Compound	Space group	Method	Result
SrEuBr2F2	P4mm	r2SCAN+rVV10	volume 21.2 A^3/atom
Cu2TiSb	P4/mmm	r2SCAN	Vzz(Cu) -3.46 ×10²¹ V/m²; EFG asymmetry (Cu) 0.33; Cu quadrupolar coupling constant CQ (absolute value) 18.4 MHz; highest ν_NQR(Cu) 9.36 MHz; Vzz(Ti) -3.13 ×10²¹ V/m²; EFG asymmetry (Ti) 0.00